Simulation summary

Formula  Symmetry  Case  Functional  Remark  Result
TaMoS₄  -  neutral tantalum on the molybdenum site (TaMo) in a sheet, simulation box of 36 atoms  DFT-r2SCAN  -  mean density of states in a window of roughly ±0.4 eV centred on EF 0.428 states/eV per atom
W₂AlSi₃  No. 99  -  optB88-vdW  -  mean density of states in a window of roughly ±0.4 eV centred on EF 0.331 states/eV per atom
TaMoN₂  No. 164  carbon at the nitrogen position (CN), dopant: C, 25%  DFT-r2SCAN  -  mean density of states in a window of roughly ±0.4 eV centred on EF 0.311 states/eV per atom
Co₂PtNiSi₄  No. 6  -  DFT-PBEsol  -  mean density of states in a window of roughly ±0.4 eV centred on EF 0.294 states/eV per atom
Al₂Bi₂Te₃  No. 166  -  DFT (LDA)  -  mean density of states in a window of roughly ±0.4 eV centred on EF 0.275 states/eV per atom
MoSiC₂  No. 115  -  WC  -  mean density of states in a window of roughly ±0.4 eV centred on EF 0.652 states/eV per atom
Al₂NP  No. 166  carbon at the nitrogen position (CN), 1 out of 7  LAK  doubtful  mean density of states in a window of roughly ±0.4 eV centred on EF 0.142 states/eV per atom
NaMnFeAs₂  No. 67  -  DFT-PBEsol  -  mean density of states in a window of roughly ±0.4 eV centred on EF 0.696 states/eV per atom; spin polarization near the Fermi level -35.45 %; largest local magnetic moment (spin contribution) 1.791 μB
Pt₂AgZn  No. 47  neutral zinc vacancy defect (VZn), biaxially strained by +1% in the (100) plane (tetragonal {100}), cell of 32 atoms  DFT-PBEsol  -  mean density of states in a window of roughly ±0.4 eV centred on EF 0.468 states/eV per atom
Ag₃Cu₃Sn₂  No. 6  -  DFT-PBE  -  mean density of states in a window of roughly ±0.4 eV centred on EF 0.260 states/eV per atom
cubic Laves phase ScAl₂  -  hafnium at the scandium position (HfSc), dopant: Hf, 25%  DFT-r2SCAN  -  mean density of states in a window of roughly ±0.4 eV centred on EF 0.427 states/eV per atom
ruthenium (Ru)  No. 63  -  DFT-r2SCAN  -  mean density of states in a window of roughly ±0.4 eV centred on EF 0.774 states/eV per atom
Pt₃S₂Se₄  No. 164  rhodium at the platinum position (RhPt) (next to 6 Se), 1 out of 12  DFT-PBE  -  mean density of states in a window of roughly ±0.4 eV centred on EF 0.199 states/eV per atom
TiTaAl2  Amm2  -  DFT (LDA)  -  mean density of states in a window of roughly ±0.4 eV centred on EF 0.669 states/eV per atom
TaSi2C2Sn  Imm2  N substituting for C (next to 4 Si), 25% N  PBE+rVV10L  -  mean density of states in a window of roughly ±0.4 eV centred on EF 0.204 states/eV per atom
Au₃Ag₃Sn₂  No. 187  bismuth at the tin position (BiSn) (site 1 of 2), dopant: Bi, 25%  DFT (LDA)  doubtful  mean density of states in a window of roughly ±0.4 eV centred on EF 0.279 states/eV per atom